Calculations on tetragonal NpOBr (P4/nmm, #129) with r2SCAN+rVV10 yield a calculated energy band gap of 1.3 eV.
With HSE06, we obtain for BiMnO4 (P2/c) a calculated energy band gap of 1.2 eV.
With HSE06, we obtain for Rb3Na2HgF9 (P-3m1) a calculated energy band gap of 0.5 eV.
Calculations on monoclinic SiO2 (C2/m, #12) with HSE06 yield a calculated energy band gap of 7.7 eV. Measurements on SiO2 (phase not stated) find a band gap of 9.0 eV (300 K).